Crystal; Space group; Theory; Calculated density [g/cm³]; Formation energy ΔE_cp relative to the most competing phases [meV atom⁻¹]; Atomisation energy per atom [eV per atom]; Total density of states (TDOS) at E_F [per eV per atom]
CaSn2; P6_3/mmc, #194; r2SCAN+rVV10; 4.89; 93; 3.52; 0.41
NiMnTi2N4; Cmmm, #65; DFT-r2SCAN; 5.94; 79; 5.62; 0.35
GeW2S6; P-6m2; r2SCAN+rVV10; 6.07; 203; 4.91; 0.16
Zn2N; R-3m, #166; DFT-r2SCAN; 5.42; 106; 2.50; 0.08